Q: What does ωB97X-D3(BJ) give for gaseous SiH2F⁺ (singlet, cation of: fluorosilyl radical)?
A: The harmonic vibrational frequency of mode 1 of 6 (ascending order) is 685 1/cm, the harmonic vibrational frequency of mode 2 of 6 (ascending order) is 748 1/cm, the harmonic vibrational frequency of mode 3 of 6 (ascending order) is 929 1/cm, the harmonic vibrational frequency of mode 4 of 6 (ascending order) is 1056 1/cm, the harmonic vibrational frequency of mode 5 of 6 (ascending order) is 2335 1/cm and the harmonic vibrational frequency of mode 6 of 6 (ascending order) is 2402 1/cm.